Calculated properties

monoclinic Hg2CdSe3 (Cc)
functional: r2SCAN+rVV10
mean phonon frequency: 108 cm-1
Debye temperature from the first moment of the phonon density of states: 208 K
width of the widest forbidden frequency range between phonon bands: 22 cm-1
zero-point energy: 20.1 meV atom⁻¹
mass-specific isochoric heat capacity at 298 K: 0.193 J/g·K

orthorhombic AgCuSbO4 (Imma)
functional: DFT (r2SCAN)
average vibrational frequency of the silver atoms: 93 cm-1
average vibrational frequency of the copper atoms: 200 cm-1
average vibrational frequency of the antimony atoms: 223 cm-1
average vibrational frequency of the oxygen atoms: 445 cm-1

cubic Ti7TaN8 (Fm-3m)
functional: DFT (r2SCAN)
average vibrational frequency of the titanium atoms: 238 cm-1
average vibrational frequency of the tantalum atoms: 138 cm-1
average vibrational frequency of the nitrogen atoms: 531 cm-1

tetragonal lead(II) oxide
functional: r2SCAN+rVV10
average vibrational frequency of the lead atoms: 95 cm-1
average vibrational frequency of the oxygen atoms: 350 cm-1

MnAsO4 (P21/c)
functional: r2SCAN+U
average vibrational frequency of the manganese atoms: 267 cm-1
average vibrational frequency of the arsenic atoms: 327 cm-1
average vibrational frequency of the oxygen atoms: 473 cm-1

Sr2TeI2 (P-3m1)
functional: r2SCAN+rVV10
average vibrational frequency of the strontium atoms: 106 cm-1
average vibrational frequency of the tellurium atoms: 89 cm-1
average vibrational frequency of the iodine atoms: 69 cm-1

tetragonal LaY(AsO4)2 (I-4)
functional: DFT (r2SCAN)
average vibrational frequency of the lanthanum atoms: 146 cm-1
average vibrational frequency of the yttrium atoms: 168 cm-1
average vibrational frequency of the arsenic atoms: 331 cm-1
average vibrational frequency of the oxygen atoms: 459 cm-1

monoclinic BaTi2F10 (C2/c)
functional: DFT (r2SCAN)
average vibrational frequency of the barium atoms: 93 cm-1
average vibrational frequency of the titanium atoms: 359 cm-1
average vibrational frequency of the fluorine atoms: 309 cm-1

orthorhombic Sc2TiO5 (Cmc21)
functional: DFT (r2SCAN)
average vibrational frequency of the scandium atoms: 299 cm-1
average vibrational frequency of the titanium atoms: 311 cm-1
average vibrational frequency of the oxygen atoms: 436 cm-1

orthorhombic Ni3P (trinickel phosphide) (Cmcm)
functional: DFT (r2SCAN)
average vibrational frequency of the nickel atoms: 200 cm-1
average vibrational frequency of the phosphorus atoms: 345 cm-1

rhombohedral LaCeN2 (R-3m)
functional: DFT (r2SCAN)
average vibrational frequency of the lanthanum atoms: 124 cm-1
average vibrational frequency of the cerium atoms: 134 cm-1
average vibrational frequency of the nitrogen atoms: 275 cm-1

orthorhombic CaTcO3 (Pnma)
functional: DFT (r2SCAN)
average vibrational frequency of the calcium atoms: 210 cm-1
average vibrational frequency of the technetium atoms: 250 cm-1
average vibrational frequency of the oxygen atoms: 423 cm-1

orthorhombic Ba4GaSbO8 (Cmmm)
functional: DFT (r2SCAN)
average vibrational frequency of the barium atoms: 111 cm-1
average vibrational frequency of the gallium atoms: 200 cm-1
average vibrational frequency of the antimony atoms: 243 cm-1
average vibrational frequency of the oxygen atoms: 367 cm-1

orthorhombic LiAg3O2 (Ibam)
functional: DFT (r2SCAN)
average vibrational frequency of the lithium atoms: 364 cm-1
average vibrational frequency of the silver atoms: 110 cm-1
average vibrational frequency of the oxygen atoms: 376 cm-1

tetragonal AgNi2VS4 (P-42m)
functional: DFT (r2SCAN)
average vibrational frequency of the silver atoms: 79 cm-1
average vibrational frequency of the nickel atoms: 164 cm-1
average vibrational frequency of the vanadium atoms: 293 cm-1
average vibrational frequency of the sulfur atoms: 270 cm-1

tetragonal AgCuPdF6 (P42nm)
functional: DFT (r2SCAN)
mean phonon frequency: 223 cm-1
Debye temperature from the first moment of the phonon density of states: 428 K
width of the widest forbidden frequency range between phonon bands: 8 cm-1
zero-point energy: 41.5 meV atom⁻¹
mass-specific isochoric heat capacity at 298 K: 0.511 J/g·K

monoclinic GaAlSe3 (Cc)
functional: r2SCAN+rVV10
average vibrational frequency of the gallium atoms: 175 cm-1
average vibrational frequency of the aluminum atoms: 312 cm-1
average vibrational frequency of the selenium atoms: 149 cm-1

trigonal BaInGaF6 (P3m1)
functional: DFT (r2SCAN)
average vibrational frequency of the barium atoms: 83 cm-1
average vibrational frequency of the indium atoms: 70 cm-1
average vibrational frequency of the gallium atoms: 254 cm-1
average vibrational frequency of the fluorine atoms: 261 cm-1

C10H12S4 (P-1)
functional: r2SCAN+rVV10
average vibrational frequency of the carbon atoms: 775 cm-1
average vibrational frequency of the hydrogen atoms: 1613 cm-1
average vibrational frequency of the sulfur atoms: 307 cm-1

triclinic Gd4Hf3O12 (P-1)
functional: DFT (r2SCAN)
average vibrational frequency of the gadolinium atoms: 144 cm-1
average vibrational frequency of the hafnium atoms: 161 cm-1
average vibrational frequency of the oxygen atoms: 424 cm-1

monoclinic Ca2NiCoSi4O12 (C2)
functional: r2SCAN+U
average vibrational frequency of the calcium atoms: 213 cm-1
average vibrational frequency of the nickel atoms: 222 cm-1
average vibrational frequency of the cobalt atoms: 215 cm-1
average vibrational frequency of the silicon atoms: 585 cm-1
average vibrational frequency of the oxygen atoms: 507 cm-1

cubic Mg3HgS4 (P-43m)
functional: DFT (r2SCAN)
average vibrational frequency of the magnesium atoms: 257 cm-1
average vibrational frequency of the mercury atoms: 58 cm-1
average vibrational frequency of the sulfur atoms: 238 cm-1

orthorhombic ScOCl (scandium oxychloride) (Pmmn)
functional: r2SCAN+rVV10
average vibrational frequency of the scandium atoms: 280 cm-1
average vibrational frequency of the oxygen atoms: 448 cm-1
average vibrational frequency of the chlorine atoms: 175 cm-1

monoclinic Na3AlF6 (sodium hexafluoroaluminate) (P21/c)
functional: DFT (r2SCAN)
average vibrational frequency of the sodium atoms: 199 cm-1
average vibrational frequency of the aluminum atoms: 467 cm-1
average vibrational frequency of the fluorine atoms: 304 cm-1